We ran r2SCAN+rVV10 on the reaction Si-CH3 + HCl → Si-Cl + CH4 of one molecule with one Si-CH3 bond in OSG (SiCOH) with two methyl groups per three Si atoms (modeled as Si₂₇C₁₈O₄₅H₅₄) (product geometry, one site chosen for a low TS energy (before reaction: bond length 1.83 Å, Si under attack bound to 3 O and 1 C, departing C bound to 3 H and 1 Si at 111°, 111° and 111° from the bond)) (remark: the glass is a bond-switching model) and found that its Bader charge on the attacked Si atom is 3.20 e and its Bader effective charge of the Cl atom originating from the molecule is -0.76 e. We ran rev-vdW-DF2 on TaH3Cp adsorbed on N-terminated ε-TaN(10-11) (remark: this method missed its lab check) and found that its E_form (ref. Ta(s), CH₄(g), H₂(g)) is 1.64 eV.